Computed values

Within r2SCAN with half a core hole, an O atom (neighbours Ga at 1.87 Å (which has 4 O), Ga at 1.91 Å (3 O), In at 2.12 Å (5 O); 3.0 Å from the defect) at an O vacancy (charge 0; the missing O was bonded to 1 In, 1 Ga and 1 Zn; nearest metals Ga at 1.5 Å, Zn at 1.7 Å, In at 2.1 Å, Ga at 2.8 Å and Ga at 3.3 Å) in a-InGaZnO4 (low density, 5.53 g/cc) (1 eV broadening applied, energy calibrant: measured ZnO peak) (remark: such values missed their lab check; a learned potential made the glass) is found to have an onset of the O K-edge absorption (where the cross-section reaches 0.25 Mb) of 532.33 eV, a centroid of the O K-edge absorption (over 528 to 548 eV) of 538.63 eV, a peak energy of the O K-edge absorption (1st of 3 peaks) of 536.5 eV, a peak energy of the O K-edge absorption (2nd of 3 peaks) of 541.1 eV and a peak energy of the O K-edge absorption (3rd of 3 peaks) of 545.6 eV.